Simulation summary

AlHf<sub>2</sub>N MAX phase was studied in r²SCAN+rVV10, where its average volume per atom equals 15.5 Å^3/atom.